* NaLiH4N2 (No. 43): PBE+D3(BJ) harmonic mean of the directional hole effective masses 1.257 m_e
* GeSb2Te4 (R3m): DFT-HSE06 calculated energy band gap 0.37 eV